{"compound": "fcc Ag", "method": "PBE", "remark": "doubtful", "density of states within about 0.2 eV of the Fermi energy [states/eV per atom]": 0.268}
{"compound": "tetragonal NbTiSr₂O₆", "space_group": "P4/mmm, tetragonal", "system": "under biaxial strain of +2.4% in the (100) plane, other dimensions fixed", "method": "r2SCAN", "density of states within about 0.2 eV of the Fermi energy [states/eV per atom]": 0.235, "strain energy [meV atom⁻¹]": 17.90, "half-trace of the in-plane stress tensor (compression negative) [GPa]": 9.352}
{"compound": "Ta2NbSi6", "space_group": "C222", "method": "rSCAN", "density of states within about 0.2 eV of the Fermi energy [states/eV per atom]": 0.346}
{"compound": "AlPSe2Te2", "system": "sheet, on the lattice of AlVSe2Te2", "method": "optB88-vdW", "density of states within about 0.2 eV of the Fermi energy [states/eV per atom]": 0.495}
{"compound": "trigonal Ga₂S₂Se", "space_group": "P3̄m1, trigonal", "system": "at 0.5 GPa", "method": "rVV10", "density of states within about 0.2 eV of the Fermi energy [states/eV per atom]": 0.546}
{"compound": "orthorhombic SnCuAg₂", "space_group": "Pmn2₁, orthorhombic", "system": "-3.6% (001) biaxial strain", "method": "PBEsol", "density of states within about 0.2 eV of the Fermi energy [states/eV per atom]": 0.257, "strain energy [meV atom⁻¹]": 14.77, "half-trace of the in-plane stress tensor (compression negative) [GPa]": -3.465}
{"compound": "tetragonal Al₂Co₄NbTi", "space_group": "P4̄m2, tetragonal", "method": "PBEsol", "remark": "doubtful: the average over energy may be far from the value at the Fermi level itself, and can even change the other way", "density of states within about 0.2 eV of the Fermi energy [states/eV per atom]": 0.894}
{"compound": "cubic NiVSi", "space_group": "F4̄3m, cubic", "method": "PBE", "density of states within about 0.2 eV of the Fermi energy [states/eV per atom]": 1.307, "mean carrier speed at the Fermi energy [10⁵ m/s]": 1.435, "spin polarization near the Fermi level [%]": 79.73, "largest single-site spin moment (m_max) [μ_B]": 0.710}
{"compound": "monoclinic ordered NiGe₀.₂₅Si₀.₇₅", "space_group": "Pm, monoclinic", "method": "WC", "density of states within about 0.2 eV of the Fermi energy [states/eV per atom]": 0.254}
{"compound": "orthorhombic Zr₂Ba₂Se₃Te₃", "space_group": "Amm2, orthorhombic", "method": "PBE", "density of states within about 0.2 eV of the Fermi energy [states/eV per atom]": 0.242}
{"compound": "anti-NiAs-type NbN", "method": "PBEsol", "density of states within about 0.2 eV of the Fermi energy [states/eV per atom]": 0.202, "E − E_rocksalt [meV atom⁻¹]": -154.7}
{"compound": "HgPbSe2", "space_group": "P4/mmm", "system": "on the lattice of HgPbS2", "method": "vdW-DF2", "density of states within about 0.2 eV of the Fermi energy [states/eV per atom]": 0.255, "mean carrier speed at the Fermi energy [10⁵ m/s]": 5.752}